Computed values

We ran optB86b-vdW on r2SCAN geometries on N-site Fe in Ti2N in #136 (Δμ_i ≤ 0 and vacancy E_f ≥ 0 as the only bounds on the rich limits, no limits from other compounds) (remark: not checked against measurements) and found that its dissolution energy of Fe from bulk Fe (Ti-rich) is 1.90 eV and its dissolution energy of Fe from bulk Fe (N-rich) is 6.25 eV. When one Ir interstitial in carbon-doped oxide (SiCOH) with a methyl-to-Si ratio of 1/3 (charge state +1, E_F at midgap, averaged over the lowest-energy site of each cell) is calculated with r2SCAN (remark: not checked against measurements; the glass is a bond-switching model), the insertion energy relative to bulk Ir is 4.56 eV and the solution energy relative to an isolated Ir atom is -2.55 eV.